Computed values

Crystal; Method; r(C···H) of the scissile bond in the transition structure [Å]; Transition-state imaginary-mode wavenumber with immobile slab atoms, sign dropped [cm^-1]; Bader charge on the adsorbate in the transition state (net) [e]; ZPVE correction to the forward barrier height [eV]
CCHCH2CHCCH2CH2CHO* → CCHCH2CCCH2CH2CHO* + H* on Ru(0001); rev-vdW-DF2; 1.44; 661; -1.43; -0.07